Simulation summary

Within r2SCAN, a (110)-oriented orthorhombic ZnSiN2 surface (ZnN termination above Zn, from the bulk band edges) is found to have a VBM depth below vacuum of 6.77 eV.